Computed values

According to DFT (r2SCAN), Ca1 Mg3 Te4 (Pm-3m, no. 221) has a bulk elastic modulus of 47 GPa. According to DFT (PBEsol), C1 N1 Zr4 (Cmmm, no. 65) has a bulk elastic modulus of 176 GPa. According to Stillinger-Weber (force field), Cd4S2SeTe (I-4) has a bulk elastic modulus of 54 GPa. According to hybrid DFT (HSE06), Al3 Ge1 La1 (I4mm, no. 107) has a bulk elastic modulus of 76 GPa. At the DFT (PBEsol) level, In1 N2 Ti4 Zn1 (P-6m2, no. 187) shows a bulk elastic modulus of 149 GPa. At the DFT (PBEsol) level, Al4 As2 P1 Sb1 (P-42m, no. 111) shows a bulk elastic modulus of 70 GPa. At the PET-MAD-S 1.6 (machine-learned potential) level, Cl3 Cs2 K1 (P-3m1, no. 164) shows a bulk elastic modulus of 15 GPa. According to PET-MAD-S 1.6+D3(BJ) (machine-learned potential), BaCa2Sb2 (P-3m1) has a bulk elastic modulus of 32 GPa. According to PET-OMat-S (machine-learned potential), Cd1 Mg1 O2 (R3m, no. 160) has a bulk elastic modulus of 98 GPa. According to hybrid DFT (HSE06), Pt3 Ta1 (Pm-3m, no. 221) has a bulk elastic modulus of 288 GPa. At the DFT (PBEsol) level, O1 Sc2 Sn1 (R-3m, no. 166) shows a bulk elastic modulus of 112 GPa. According to PET-MAD-S 1.6 (machine-learned potential), C4 Hf1 Nb2 V1 (P4/mmm, no. 123) has a bulk elastic modulus of 261 GPa. According to LC-ωPBE+SOC, Mg4 Rb1 Sb3 (P4/mmm, no. 123) has a bulk elastic modulus of 25 GPa. According to DFT (PBEsol), Ga1 Ir1 Rh1 Zn1 (F-43m, no. 216) has a bulk elastic modulus of 229 GPa. According to DFT (r2SCAN), Au2 K3 Rb1 Sb2 (Pm, no. 6) has a bulk elastic modulus of 18 GPa. According to PET-OMat-S (machine-learned potential), Hg1 I3 Na1 (C2/m, no. 12) has a bulk elastic modulus of 10 GPa. According to PET-OMAD-S (machine-learned potential), Ge1 Pb2 Sn1 (P3m1, no. 156) has a bulk elastic modulus of 36 GPa. According to hybrid DFT (HSE06), Ag1 Cu1 Ti2 (P4mm, no. 99) has a bulk elastic modulus of 132 GPa. At the PET-OMat-S (machine-learned potential) level, Mg2CdZnO4 (P3m1) shows a bulk elastic modulus of 109 GPa. According to EAM (force field), Ag3 Cu1 (P-6m2, no. 187) has a bulk elastic modulus of 109 GPa. At the DFT (PBEsol) level, Ge2 Hf1 V1 (Imm2, no. 44) shows a bulk elastic modulus of 129 GPa. According to DFT (PBEsol), Mg2Zn3Se4Te (Imm2) has a bulk elastic modulus of 54 GPa. According to hybrid DFT (HSE06), Cd1 Hg3 Rh2 (Cmmm, no. 65) has a bulk elastic modulus of 118 GPa. According to PET-MAD-S 1.6 (machine-learned potential), Bi1 Cs1 K1 Sc1 Te4 (P2/m, no. 10) has a bulk elastic modulus of 29 GPa. At the PET-MAD-S 1.6 (machine-learned potential) level, Al6 Cu2 Pt1 Ru3 (I4mm, no. 107) shows a bulk elastic modulus of 166 GPa. At the DFT-LDA level, Bi1 Ga4 P1 Sb2 (Pmm2, no. 25) shows a bulk elastic modulus of 59 GPa. At the DFT (r2SCAN) level, Au4 Ga1 In2 La2 Zn1 (C222, no. 21) shows a bulk elastic modulus of 91 GPa. According to SevenNet-0 (machine-learned potential), LiAlSe2O8 (C2/m) has a bulk elastic modulus of 36 GPa. At the SevenNet-0 (machine-learned potential) level, CaO3 (Aea2) shows a bulk elastic modulus of 69 GPa. At the MACE-MPA-0+D3(BJ) (machine-learned potential) level, Cd2 Mg1 Te4 Zn1 (Cm, no. 8) shows a bulk elastic modulus of 42 GPa. At the PET-OMat-S (machine-learned potential) level, Ag2 Pb1 S2 Te1 (Imm2, no. 44) shows a bulk elastic modulus of 41 GPa. According to hybrid DFT (HSE06), PbMg2ZnSeTe3 (Amm2) has a bulk elastic modulus of 42 GPa.